Simulation summary

r2SCAN+rVV10 and HSE06 predicts that RbFeSe2 (rubidium iron selenide) in C2/c has a wavenumber of the most intense infrared band of 245 cm^-1, an absolute infrared intensity of the most intense band of 221 km/mol, a total infrared intensity of 395 km/mol and a highest LO frequency of the IR-active modes of 301 cm^-1. r2SCAN predicts that wurtzite-stannite Cu2CdGeS4 in Pmn21 has a wavenumber of the most intense infrared band of 365 cm^-1, an absolute infrared intensity of the most intense band of 257 km/mol, a total infrared intensity of 1615 km/mol and a highest LO frequency of the IR-active modes of 396 cm^-1. r2SCAN gives Ca6GeO8 in Fm-3m a wavenumber of the most intense infrared band of 310 cm^-1, an absolute infrared intensity of the most intense band of 3351 km/mol, a total infrared intensity of 10127 km/mol and a highest LO frequency of the IR-active modes of 597 cm^-1. r2SCAN and HSE06 gives FGdMoO4 in P21/c a wavenumber of the most intense infrared band of 730 cm^-1, an absolute infrared intensity of the most intense band of 1284 km/mol, a total infrared intensity of 5247 km/mol and a highest LO frequency of the IR-active modes of 993 cm^-1. r2SCAN+rVV10 and r2SCAN gives potassium trichlorocadmate in Pnma a wavenumber of the most intense infrared band of 166 cm^-1, an absolute infrared intensity of the most intense band of 133 km/mol, a total infrared intensity of 613 km/mol and a highest LO frequency of the IR-active modes of 263 cm^-1. r2SCAN and HSE06 predicts that Ag2HfF7 in C2/c has a wavenumber of the most intense infrared band of 359 cm^-1, an absolute infrared intensity of the most intense band of 747 km/mol, a total infrared intensity of 3213 km/mol and a highest LO frequency of the IR-active modes of 545 cm^-1. r2SCAN predicts that B3CdKO6 in C2/c has a wavenumber of the most intense infrared band of 1370 cm^-1, an absolute infrared intensity of the most intense band of 1831 km/mol, a total infrared intensity of 8039 km/mol and a highest LO frequency of the IR-active modes of 1540 cm^-1. r2SCAN+rVV10 and r2SCAN predicts that β-aluminium telluride has a wavenumber of the most intense infrared band of 280 cm^-1, an absolute infrared intensity of the most intense band of 262 km/mol, a total infrared intensity of 1133 km/mol and a highest LO frequency of the IR-active modes of 391 cm^-1.